Relaxed structures from a DFT study of a Ga vacancy near the interface of Al2O3 on Ga-terminated GaAs(001)

They can include metastable forms and reference structures, such as a clean host or a free molecule. Learned potentials proposed many of the starting structures, and made any amorphous part.

A periodic cell (Al56As48Ga55H2O95, charge -2, net moment 1 μB), relaxed in HSE06:
256
Lattice="11.3358 0 0 0 11.3358 0 -0.0466 0.1965 31.2178" pbc="T T T"
O 1.728 4.074 0.232
Ga 8.668 8.703 0.153
Ga 2.567 8.832 0.229
Ga 8.165 2.754 0.256
Ga 5.807 5.498 0.32
Ga 0.133 11.262 0.319
Ga 5.264 0.476 0.491
Ga 2.857 2.907 0.986
As 9.814 4.298 1.379
As 1.258 7.158 1.467
As 7.068 7.268 1.479
As 4.099 10.057 1.704
As 9.894 10.059 1.737
As 1.336 1.334 1.925
As 6.964 1.468 1.87
As 4.371 4.447 1.951
Ga 8.461 5.743 2.927
Ga 11.215 2.969 3.004
Ga 2.694 5.85 3.046
Ga 5.608 8.604 3.01
Ga 11.297 8.535 3.064
Ga 8.447 0.045 3.203
Ga 5.697 2.968 3.342
Ga 2.785 11.345 3.313
As 1.326 4.354 4.447
As 9.85 7.123 4.447
As 9.842 1.565 4.509
As 4.165 7.227 4.467
As 6.996 9.959 4.529
As 4.204 1.508 4.619
As 7.136 4.434 4.573
As 1.322 9.919 4.594
Ga 11.254 0.101 5.934
Ga 5.593 5.801 5.921
Ga 11.273 5.752 5.925
Ga 8.441 8.536 5.925
Ga 5.621 0.071 6.005
Ga 2.733 2.949 5.954
Ga 8.472 2.95 5.997
Ga 2.787 8.57 6.005
As 4.188 4.362 7.333
As 9.846 9.993 7.323
As 1.339 1.502 7.358
As 7.04 1.52 7.378
As 9.882 4.35 7.39
As 1.345 7.15 7.366
As 7.009 7.172 7.373
As 4.191 10.006 7.392
Ga 8.453 0.066 8.78
Ga 5.578 2.925 8.792
Ga 11.277 2.913 8.811
Ga 2.804 5.785 8.807
Ga 8.437 5.757 8.807
Ga 5.581 8.573 8.836
Ga 11.318 8.648 8.805
Ga 2.716 11.377 8.824
As 4.197 1.462 10.183
As 9.876 1.456 10.212
As 1.364 4.343 10.171
As 6.995 4.347 10.217
As 9.88 7.177 10.175
As 7.03 10.021 10.195
As 4.082 7.279 10.254
As 1.492 9.863 10.282
Ga 2.752 2.883 11.555
Ga 8.407 2.857 11.643
Ga 0.026 5.824 11.634
Ga 5.545 5.841 11.623
Ga 8.457 8.59 11.589
Ga 0.029 11.347 11.623
Ga 5.572 11.355 11.683
As 4.135 4.324 12.942
As 9.908 4.31 12.907
As 1.515 7.271 12.877
As 4.1 9.867 12.884
As 6.999 7.25 13.034
As 9.903 9.954 13.042
As 1.394 1.492 13.056
As 6.985 1.455 13.094
Ga 8.487 5.737 14.24
Ga 2.664 5.703 14.332
Ga 5.477 2.943 14.411
Ga 11.28 2.962 14.422
Ga 0.066 8.508 14.398
Ga 2.971 11.413 14.369
Ga 5.554 8.732 14.477
Ga 8.446 11.312 14.466
As 6.997 4.419 15.605
As 4.123 7.092 15.708
As 9.881 1.468 15.793
As 9.843 7.065 15.775
As 1.615 9.932 15.763
As 4.094 1.623 15.984
As 1.356 4.304 15.953
As 7.102 9.965 16.066
Ga 8.187 2.819 16.904
Ga 0.237 0.148 16.954
Ga 5.674 5.858 17.063
Ga 5.759 0.349 17.213
Ga 0.115 5.974 17.267
Ga 8.284 8.076 17.33
Ga 2.788 8.293 17.356
Ga 2.35 2.689 17.579
O 6.934 1.739 17.919
O 6.678 7.273 17.919
O 1.006 7.608 17.879
H 4.994 4.91 18.133
O 1.251 1.24 18.187
O 11.098 10.439 18.42
O 8.612 3.654 18.476
O 4.201 8.352 18.656
O 4.71 11.104 18.656
O 9.568 8.037 18.802
Al 11.296 8.737 18.789
O 11.17 5.07 18.882
O 2.764 3.784 19.086
O 2.078 9.984 19.424
Al 7.472 2.424 19.52
Al 5.918 7.722 19.538
Al 1.021 11.362 19.576
Al 9.911 3.889 19.697
Al 3.728 9.629 19.804
Al 1.254 4.726 20.017
Al 5.207 0.56 20.083
Al 4.356 3.753 20.099
O 6.278 3.758 20.099
O 6.901 0.68 20.329
O 0.256 3.16 20.337
O 5.196 6.239 20.34
O 1.962 6.453 20.315
O 7.484 6.988 20.317
O 9.052 2.309 20.355
Al 9.024 7.714 20.512
O 6.106 9.297 20.507
O 4.357 2.029 20.645
O -0.003 8.531 20.589
Al 7.023 5.337 20.761
O 10.877 11.297 20.787
O 8.953 4.929 20.861
O 1.812 0.942 21.032
Al 3.592 6.584 21.027
O 8.798 9.382 21.088
O 3.769 8.381 21.199
Al 7.376 10.472 21.233
O 4.215 10.882 21.197
O 3.422 4.641 21.324
Al 9.718 1.138 21.37
Al 0.65 7.035 21.406
O 0.267 5.282 21.603
Al 10.456 9.784 21.572
Al 0.88 2.274 21.687
Al 3.377 1.063 21.789
O 9.899 7.152 22.068
O 8.562 0.246 22.25
Al 5.017 9.262 22.198
Al 9.935 5.289 22.357
O 6.741 5.248 22.53
O 10.752 1.868 22.629
O 2.133 2.835 22.818
O 3.571 6.505 22.947
O 6.475 10.326 22.859
O 1.084 7.668 23.01
Al 3.07 4.491 23.054
O 6.021 7.885 23.065
O 6.675 2.136 23.269
O 9.009 3.882 23.321
O 10.782 9.698 23.312
O 3.985 0.871 23.444
Al 5.409 6.194 23.367
Al 7.216 3.832 23.495
O 3.723 9.411 23.603
O 4.686 4.348 23.711
Al 7.652 0.364 23.762
Al 10.666 7.62 23.796
Al 2.688 7.902 23.756
Al 9.829 2.491 24.003
O 10.644 5.829 24
Al 7.117 8.893 24.089
O 1.498 0.72 24.252
Al 5.331 1.659 24.27
Al 0.386 10.701 24.457
Al 3.084 10.903 24.452
Al 1.542 2.613 24.595
O 2.058 4.47 24.565
O 8.243 10.207 24.581
O 8.777 7.826 24.689
O 8.761 1.413 24.842
O 11.161 3.108 24.955
O 1.76 9.741 25.029
O 5.327 6.296 25.121
O 6.415 0.518 25.205
O 6.861 4.237 25.167
Al 10.892 4.83 25.376
Al 5.058 4.463 25.483
O 2.345 7.213 25.457
O 11.033 8.179 25.548
Al 9.493 9.392 25.482
O 4.715 2.649 25.565
O 6.12 8.977 25.642
O 10.612 10.792 25.809
O 3.987 11.407 25.929
Al 2.263 5.491 26.006
Al 1.344 8.488 26.203
O 9.42 5.154 26.322
Al 7.792 1.167 26.409
O 2.03 2.312 26.36
Al 5.881 7.356 26.366
Al 5.649 10.549 26.368
Al 8.986 7.123 26.489
Al 3.699 1.732 26.603
Al 7.646 4.592 26.719
O 3.754 4.89 26.666
O 0.641 5.257 26.723
O 7.37 6.531 26.844
O 7.926 2.791 27.039
O 8.905 8.933 27.09
Al 10.536 11.09 27.538
O 6.687 0.173 27.604
O 4.624 7.262 27.597
O 2.084 9.03 27.74
O 9.08 0.696 27.79
Al 0.862 2.308 27.755
O 6.043 4.553 27.76
O 4.826 9.864 27.843
O 0.694 0.567 28.006
O 10.679 3.176 27.979
O 9.971 6.936 27.981
Al 10.424 5.195 28.069
O 4.343 1.686 28.22
Al 4.5 5.566 28.266
Al 9.021 2.662 28.416
Al 3.739 8.565 28.38
O 11.014 9.715 28.507
O 8.615 4.532 28.702
Al 9.668 8.56 28.757
Al 4.826 11.33 28.774
Al 1.419 10.363 28.91
O 1.862 2.848 29.098
O 3.033 5.398 29.128
Al 7.697 11.468 29.206
Al 6.943 4.866 29.26
O 3.014 11.303 29.277
Al 3.126 1.725 29.531
O 0.1 5.351 29.568
O 5.681 6.028 29.721
O 8.425 9.855 29.703
Al 1.712 4.582 29.784
O 8.297 1.859 29.864
O 3.502 8.505 30.053
O 6.012 11.464 30.075
H 10.781 0.971 30.396
O 9.784 7.733 30.452
O 1.176 10.157 30.693
O 6.912 4.228 30.89
O 3.929 1.969 31.05
Ga 10.86 6.264 31.132

A periodic cell (Al56As48Ga55H2O95, charge -3), relaxed in HSE06:
256
Lattice="11.3358 0 0 0 11.3358 0 -0.0466 0.1965 31.2178" pbc="T T T"
O 1.737 4.075 0.225
Ga 8.668 8.702 0.162
Ga 2.564 8.832 0.238
Ga 8.167 2.753 0.266
Ga 5.809 5.493 0.333
Ga 0.131 11.264 0.33
Ga 5.262 0.474 0.499
Ga 2.858 2.908 0.995
As 9.816 4.297 1.384
As 1.261 7.155 1.472
As 7.07 7.264 1.484
As 4.099 10.053 1.707
As 9.893 10.059 1.744
As 1.337 1.335 1.931
As 6.965 1.462 1.873
As 4.374 4.442 1.964
Ga 8.467 5.74 2.944
Ga 11.217 2.969 3.022
Ga 5.607 8.598 3.025
Ga 2.699 5.85 3.065
Ga 11.299 8.534 3.076
Ga 8.444 0.04 3.219
Ga 2.784 11.34 3.324
Ga 5.697 2.957 3.358
As 9.842 1.56 4.515
As 1.33 4.354 4.459
As 9.858 7.12 4.456
As 4.166 7.226 4.481
As 6.992 9.951 4.539
As 4.203 1.496 4.63
As 7.139 4.428 4.577
As 1.324 9.915 4.604
Ga 5.599 5.792 5.937
Ga 8.444 8.53 5.939
Ga 5.605 0.048 6.033
Ga 11.254 0.098 5.951
Ga 2.736 2.942 5.97
Ga 8.474 2.945 6.011
Ga 11.293 5.765 5.954
Ga 2.785 8.568 6.033
As 4.187 4.356 7.337
As 9.848 9.986 7.33
As 1.343 1.496 7.367
As 7.036 1.508 7.377
As 9.892 4.35 7.39
As 1.362 7.152 7.407
As 7.014 7.17 7.377
As 4.186 9.986 7.433
Ga 8.447 0.058 8.787
Ga 5.58 2.915 8.793
Ga 11.281 2.916 8.818
Ga 8.444 5.75 8.808
Ga 0.002 8.685 8.843
Ga 2.878 5.812 8.854
Ga 5.552 8.496 8.882
Ga 2.677 11.35 8.863
As 4.186 1.457 10.183
As 9.853 1.474 10.208
As 1.38 4.349 10.165
As 7.013 4.324 10.211
As 9.88 7.183 10.174
As 7.02 10.001 10.188
As 4.038 7.32 10.359
As 1.489 9.86 10.364
Ga 5.548 5.833 11.525
Ga 2.747 2.882 11.564
Ga 8.402 2.858 11.629
Ga 0.029 5.824 11.623
Ga 8.453 8.589 11.598
Ga 0.004 11.366 11.562
Ga 5.568 11.347 11.672
As 4.152 4.33 12.923
As 9.905 4.311 12.903
As 1.504 7.273 12.886
As 4.092 9.875 12.895
As 1.373 1.488 13.049
As 6.986 7.227 13.012
As 9.9 9.97 13.033
As 6.979 1.451 13.089
Ga 8.479 5.741 14.225
Ga 2.671 5.697 14.306
Ga 5.469 2.942 14.394
Ga 11.277 2.962 14.411
Ga 0.052 8.514 14.384
Ga 2.958 11.423 14.359
Ga 5.555 8.715 14.453
Ga 8.439 11.309 14.453
As 6.995 4.412 15.599
As 4.125 7.079 15.703
As 9.875 1.466 15.791
As 9.834 7.067 15.771
As 1.609 9.934 15.762
As 1.357 4.307 15.946
As 4.085 1.63 15.985
As 7.094 9.961 16.058
Ga 8.181 2.812 16.896
Ga 0.232 0.149 16.951
Ga 5.672 5.843 17.059
Ga 5.749 0.344 17.199
Ga 0.111 5.973 17.251
Ga 8.273 8.077 17.317
Ga 2.788 8.286 17.337
Ga 2.343 2.694 17.572
O 6.922 1.737 17.924
O 6.676 7.262 17.922
O 1.004 7.604 17.883
H 4.997 4.898 18.146
O 1.243 1.245 18.193
O 11.099 10.439 18.426
O 8.606 3.65 18.476
O 4.2 8.346 18.657
O 4.711 11.091 18.657
O 9.561 8.039 18.801
Al 11.286 8.732 18.778
O 11.161 5.073 18.877
O 2.749 3.789 19.095
O 2.083 9.996 19.441
Al 7.471 2.432 19.513
Al 5.915 7.724 19.528
Al 1.021 11.365 19.572
Al 9.905 3.893 19.692
Al 3.734 9.634 19.792
Al 1.246 4.727 20.002
Al 5.213 0.563 20.071
Al 4.355 3.76 20.086
O 6.279 3.762 20.104
O 6.904 0.68 20.333
O 0.247 3.165 20.341
O 5.2 6.244 20.342
O 1.966 6.449 20.315
O 7.482 6.994 20.322
O 9.047 2.315 20.361
Al 9.022 7.721 20.507
O 6.108 9.296 20.51
O 4.357 2.031 20.631
O -0.004 8.53 20.585
Al 7.019 5.343 20.759
O 10.878 11.304 20.791
O 8.95 4.934 20.861
O 1.813 0.948 21.037
Al 3.596 6.587 21.024
O 8.799 9.389 21.087
O 3.768 8.384 21.2
Al 7.376 10.476 21.232
O 4.226 10.886 21.197
O 3.442 4.645 21.329
Al 9.717 1.143 21.37
Al 0.656 7.039 21.398
O 0.262 5.291 21.598
Al 10.459 9.787 21.565
Al 0.879 2.28 21.686
Al 3.384 1.061 21.776
O 9.891 7.161 22.071
Al 5.017 9.268 22.19
O 8.562 0.251 22.253
Al 9.933 5.298 22.352
O 6.739 5.254 22.532
O 10.752 1.872 22.633
O 2.123 2.852 22.821
O 3.571 6.51 22.949
O 6.477 10.329 22.862
O 1.085 7.674 23.006
Al 3.072 4.498 23.054
O 6.018 7.892 23.069
O 6.674 2.144 23.271
O 9.007 3.889 23.322
O 10.782 9.703 23.308
O 3.982 0.883 23.44
Al 5.408 6.2 23.368
Al 7.215 3.84 23.497
O 3.722 9.42 23.6
O 4.685 4.352 23.718
Al 2.689 7.91 23.75
Al 7.65 0.369 23.762
Al 10.666 7.627 23.789
Al 9.827 2.498 24.003
O 10.643 5.836 23.999
Al 7.114 8.902 24.089
O 1.496 0.728 24.253
Al 5.327 1.667 24.27
Al 3.081 10.913 24.447
Al 0.384 10.708 24.453
Al 1.539 2.624 24.593
O 2.059 4.48 24.568
O 8.241 10.215 24.586
O 8.772 7.833 24.691
O 8.761 1.419 24.842
O 11.159 3.117 24.956
O 1.758 9.749 25.024
O 5.329 6.302 25.123
O 6.412 0.525 25.204
O 6.863 4.243 25.17
Al 10.89 4.839 25.376
Al 5.06 4.469 25.488
O 2.345 7.221 25.455
O 11.031 8.185 25.543
Al 9.492 9.396 25.482
O 4.715 2.654 25.571
O 6.118 8.984 25.645
O 10.612 10.795 25.808
O 3.984 11.414 25.926
Al 2.263 5.499 26.008
Al 1.342 8.496 26.198
O 9.418 5.161 26.322
Al 7.794 1.168 26.409
O 2.027 2.319 26.359
Al 5.881 7.362 26.367
Al 5.648 10.558 26.37
Al 8.984 7.129 26.491
Al 3.696 1.736 26.605
Al 7.647 4.596 26.725
O 3.754 4.898 26.666
O 0.639 5.265 26.722
O 7.368 6.538 26.847
O 7.923 2.794 27.038
O 8.905 8.938 27.091
Al 10.536 11.094 27.538
O 6.694 0.173 27.6
O 4.626 7.269 27.599
O 2.08 9.037 27.735
O 9.084 0.703 27.786
Al 0.859 2.312 27.755
O 6.039 4.557 27.758
O 4.819 9.872 27.842
O 0.693 0.571 28.004
O 10.675 3.181 27.978
O 9.968 6.941 27.981
Al 10.419 5.2 28.072
O 4.338 1.685 28.222
Al 4.496 5.574 28.269
Al 9.018 2.662 28.417
Al 3.733 8.57 28.378
O 11.012 9.719 28.506
O 8.607 4.536 28.695
Al 9.664 8.565 28.764
Al 4.812 11.33 28.785
Al 1.414 10.364 28.917
O 1.862 2.856 29.093
O 3.015 5.418 29.11
Al 7.692 11.469 29.21
Al 6.935 4.862 29.264
O 3.005 11.309 29.28
Al 3.121 1.731 29.537
O 0.094 5.352 29.569
O 5.668 6.018 29.727
O 8.423 9.856 29.702
Al 1.709 4.59 29.782
O 8.293 1.859 29.862
O 3.493 8.518 30.048
O 6.007 11.463 30.074
H 10.785 0.969 30.397
O 9.783 7.736 30.452
O 1.171 10.157 30.696
O 6.912 4.223 30.89
O 3.931 1.971 31.049
Ga 10.859 6.266 31.143

A periodic cell (Al56As48Ga55H2O95, net moment 1 μB), relaxed in HSE06:
256
Lattice="11.3358 0 0 0 11.3358 0 -0.0466 0.1965 31.2178" pbc="T T T"
O 1.734 4.081 0.236
Ga 8.67 8.695 0.151
Ga 2.569 8.822 0.226
Ga 8.163 2.742 0.253
Ga 5.802 5.498 0.319
Ga 0.135 11.253 0.317
Ga 5.261 0.469 0.481
Ga 2.861 2.902 0.974
As 9.814 4.289 1.387
As 1.255 7.149 1.474
As 7.068 7.265 1.486
As 4.1 10.053 1.708
As 9.895 10.052 1.742
As 1.338 1.332 1.924
As 6.961 1.46 1.875
As 4.37 4.441 1.954
Ga 8.46 5.74 2.921
Ga 11.219 2.965 2.997
Ga 2.692 5.842 3.04
Ga 5.61 8.601 3.006
Ga 11.294 8.529 3.06
Ga 8.447 0.04 3.198
Ga 5.698 2.966 3.336
Ga 2.785 11.345 3.308
As 9.846 1.558 4.515
As 1.327 4.346 4.458
As 9.845 7.12 4.457
As 4.16 7.226 4.469
As 6.999 9.956 4.539
As 4.205 1.509 4.626
As 7.134 4.434 4.578
As 1.322 9.917 4.593
Ga 11.259 0.093 5.927
Ga 11.266 5.744 5.918
Ga 5.585 5.804 5.91
Ga 8.44 8.531 5.929
Ga 5.628 0.074 5.998
Ga 2.735 2.946 5.958
Ga 8.473 2.948 5.986
Ga 2.784 8.572 5.996
As 4.19 4.37 7.344
As 9.853 9.994 7.336
As 1.337 1.49 7.373
As 7.044 1.523 7.378
As 9.88 4.345 7.392
As 1.346 7.149 7.367
As 6.996 7.168 7.384
As 4.192 10.005 7.395
Ga 2.777 0.074 8.829
Ga 8.457 0.073 8.778
Ga 5.588 2.934 8.785
Ga 11.273 2.91 8.808
Ga 8.428 5.749 8.8
Ga 2.77 5.77 8.808
Ga 5.596 8.608 8.84
Ga 11.283 8.588 8.803
As 4.214 1.497 10.204
As 9.866 1.469 10.215
As 1.349 4.338 10.175
As 7.007 4.336 10.22
As 4.151 7.21 10.243
As 9.848 7.166 10.191
As 7.037 10.04 10.199
As 1.369 9.981 10.253
Ga 2.753 2.912 11.573
Ga 0.001 5.808 11.631
Ga 8.439 8.603 11.604
Ga 11.308 0.077 11.702
Ga 8.407 2.863 11.665
Ga 5.591 5.809 11.662
Ga 5.593 11.384 11.689
As 1.485 7.281 12.827
As 4.096 9.887 12.825
As 9.902 4.314 12.923
As 4.135 4.351 12.964
As 1.399 1.526 13.068
As 6.995 1.462 13.11
As 6.987 7.269 13.051
As 9.88 9.96 13.059
Ga 8.497 5.766 14.259
Ga 5.478 2.949 14.422
Ga 2.716 5.792 14.374
Ga 0.056 8.527 14.417
Ga 2.965 11.417 14.374
Ga 11.291 2.993 14.453
Ga 5.473 8.697 14.51
Ga 8.437 11.308 14.505
As 6.986 4.451 15.578
As 1.594 9.956 15.747
As 9.881 1.489 15.791
As 9.862 7.059 15.804
As 4.003 7.224 15.843
As 1.38 4.339 15.936
As 4.113 1.619 15.972
As 7.064 9.952 16.054
Ga 8.222 2.89 16.894
Ga 0.242 0.187 16.964
Ga 5.613 5.856 17.029
Ga 5.821 0.397 17.223
Ga 0.167 5.977 17.322
Ga 8.209 8.031 17.325
Ga 2.389 2.722 17.592
Ga 2.65 8.585 17.673
O 6.999 1.777 17.889
O 6.667 7.174 17.946
O 0.91 7.678 17.906
H 4.994 4.809 18.03
O 1.3 1.234 18.176
O 11.182 10.409 18.42
O 8.708 3.684 18.46
O 4.312 8.382 18.649
O 4.805 11.219 18.691
O 9.428 8.018 18.848
Al 11.109 8.703 18.802
O 11.256 5.075 18.92
O 2.832 3.874 19
O 2.327 9.982 19.209
Al 7.548 2.436 19.5
Al 5.819 7.616 19.539
Al 1.128 11.29 19.544
Al 10.028 3.875 19.683
Al 4.024 9.742 19.787
Al 5.217 0.777 20.108
O 6.381 3.778 20.072
Al 4.383 4.033 20.083
Al 1.38 4.747 20.121
O 4.933 6.057 20.233
O 6.926 0.749 20.32
O 9.132 2.306 20.317
O 0.34 3.167 20.35
O 1.887 6.587 20.286
O 7.349 6.91 20.392
O 6.07 9.301 20.449
Al 8.886 7.692 20.567
O -0.021 8.59 20.58
O 4.357 2.219 20.689
Al 7.222 5.201 20.802
O 10.901 11.277 20.772
O 9.037 4.912 20.859
O 1.859 0.882 20.996
Al 3.472 6.69 21.038
O 8.74 9.37 21.103
O 3.831 8.441 21.165
Al 7.334 10.498 21.207
O 4.283 11.01 21.181
O 3.087 4.645 21.273
Al 9.739 1.119 21.352
Al 0.576 7.068 21.403
O 0.3 5.293 21.644
Al 10.408 9.794 21.584
Al 0.899 2.202 21.664
Al 3.391 1.175 21.815
O 9.888 7.14 22.043
O 8.569 0.239 22.229
Al 5.027 9.265 22.241
Al 9.987 5.267 22.385
O 6.755 5.202 22.522
O 10.769 1.841 22.618
O 2.163 2.735 22.815
O 6.476 10.322 22.845
O 3.548 6.548 22.911
Al 2.984 4.473 23.028
O 1.055 7.681 23.009
O 6.04 7.869 23.039
O 6.676 2.108 23.268
O 9.021 3.855 23.313
Al 5.391 6.182 23.324
O 10.752 9.682 23.32
O 3.988 0.849 23.455
Al 7.23 3.794 23.507
O 4.631 4.372 23.619
O 3.727 9.401 23.599
Al 7.663 0.343 23.757
Al 10.655 7.622 23.817
Al 2.652 7.916 23.782
Al 9.839 2.455 23.995
O 10.632 5.826 24.018
Al 7.136 8.861 24.09
O 1.49 0.679 24.271
Al 5.336 1.614 24.275
Al 3.082 10.89 24.449
Al 0.381 10.659 24.468
Al 1.535 2.564 24.603
O 2.027 4.433 24.55
O 8.245 10.187 24.573
O 8.774 7.809 24.684
O 8.763 1.392 24.838
O 11.157 3.082 24.951
O 1.766 9.686 25.007
O 5.303 6.281 25.077
O 6.424 0.494 25.211
O 6.817 4.209 25.156
Al 5.008 4.453 25.404
Al 10.87 4.802 25.386
O 4.677 2.644 25.514
O 2.323 7.179 25.46
Al 9.484 9.376 25.499
O 11.023 8.17 25.561
O 6.114 8.952 25.625
O 10.611 10.77 25.822
O 3.99 11.391 25.929
Al 2.243 5.457 26.002
Al 1.336 8.461 26.219
O 9.394 5.127 26.324
Al 5.856 7.328 26.339
Al 7.792 1.147 26.413
O 2.024 2.292 26.367
Al 5.649 10.521 26.368
Al 8.964 7.094 26.495
Al 3.7 1.723 26.593
O 3.752 4.868 26.637
Al 7.606 4.567 26.71
O 0.625 5.228 26.724
O 7.343 6.501 26.817
O 7.92 2.776 27.036
O 8.883 8.905 27.095
O 4.614 7.234 27.583
Al 10.535 11.077 27.55
O 6.68 11.489 27.608
O 2.084 9.014 27.743
O 9.073 0.678 27.796
Al 0.859 2.291 27.765
O 6.045 4.527 27.788
O 4.827 9.838 27.843
O 0.692 0.55 28.019
O 10.673 3.157 27.984
O 9.95 6.909 27.986
Al 10.405 5.168 28.081
O 4.346 1.673 28.209
Al 4.505 5.537 28.252
Al 9.012 2.652 28.419
Al 3.741 8.539 28.382
O 11.01 9.694 28.51
O 8.621 4.51 28.729
Al 9.663 8.539 28.756
Al 4.832 11.314 28.762
Al 1.423 10.349 28.91
O 1.858 2.83 29.11
O 3.036 5.368 29.11
Al 7.694 11.452 29.207
Al 6.948 4.858 29.275
O 3.022 11.288 29.279
Al 3.133 1.711 29.523
O 0.098 5.337 29.572
O 5.684 6.027 29.727
O 8.423 9.841 29.71
Al 1.713 4.567 29.78
O 8.293 1.846 29.872
O 3.502 8.481 30.057
O 6.008 11.452 30.077
H 10.771 0.968 30.408
O 9.784 7.719 30.46
O 1.177 10.149 30.698
O 6.914 4.228 30.912
O 3.929 1.962 31.049
Ga 10.86 6.252 31.127
